1. IrCu₂Al₃ (010) surface (space group Cmmm), 18.8 Å thick film: PET-OMat-S (machine-learned potential) E_surf 1.11 J m-2
2. RuS₂ (001) surface (space group Pnnm), 19.8 Å thick film: PBE E_surf 1.39 J m-2
3. Mg₂HgZnO₄ (010) surface (space group Amm2), 12.0 Å thick film: r2SCAN+rVV10 E_surf 0.92 J m-2
4. ZrTiN2 (space group P-6m2), (11-20) surface, 6.1 Å film: PBEsol E_surf 2.73 J m-2
5. CsRbLu2Se4 (space group C2/m), (010) surface, 10.4 Å film: PET-OMat-S (machine-learned potential) E_surf 0.43 J m-2
6. MgWO₄ (110) surface (space group I4₁/amd), 9.5 Å thick film: PBEsol E_surf 0.54 J m-2
7. AgCrS2 (space group R3m), (11-20) surface, 3.5 Å film: PET-OMat-S (machine-learned potential) E_surf 0.36 J m-2
8. SrSnP (space group P4/nmm), (100) surface, 10.8 Å film: PW91 (remark: doubtful: it includes the strain energy of another functional's geometry) E_surf 0.72 J m-2
9. MoRh (112̄0) surface (space group P6̄m2), 6.9 Å thick film: PBEsol E_surf 3.10 J m-2
10. Hf₂CN (101̄0) surface (space group P3̄m1), 8.2 Å thick film: PET-OMAD-S (machine-learned potential) E_surf 2.34 J m-2
11. CuPt-ordered InAlP₂ (112̄0) surface, 8.1 Å thick film: PBEsol (remark: doubtful: it includes the strain energy of another functional's geometry) E_surf 0.77 J m-2
12. rock-salt SnTe (space group Fm-3m), (001) surface, 6.3 Å film: LDA (remark: doubtful: it includes the strain energy of another functional's geometry) E_surf 0.25 J m-2
13. CSi3 (space group R3m), (11-20) surface, 9.9 Å film: Tersoff (force field) E_surf 0.85 J m-2
14. Nb₂CN (100) surface (space group Imm2), 4.5 Å thick film: PET-OMat-S (machine-learned potential) E_surf 2.65 J m-2
15. marcasite FeTe2 (space group Pnnm), (001) surface, 3.8 Å film: SevenNet-0 (machine-learned potential) E_surf 0.48 J m-2
16. hcp Rh (0001) surface, 6.5 Å thick film: WC (remark: doubtful: it includes the strain energy of another functional's geometry) E_surf 2.40 J m-2